compound	symmetry	system	theory	remark	result
Ti4Ag2LiCu	P4mm	1:1 superlattice	MACE-MPA-0 (machine-learned potential)	-	average volume per atom 16.7 A^3/atom
MnFeCo	I4mm	-	DFT (LDA)	doubtful: it includes the strain energy of another functional's geometry	formation energy per atom 0.14 eV/atom
MnFeCo2Pt2Ni2	P4mm	1:1 superlattice	DFT-PBE	-	formation energy per atom -0.11 eV/atom
SnSSe	-	2D slab, bilayer, one layer rotated by 180°, S directly above Se	HSE03	doubtful	E_vac − E_VBM 6.08 eV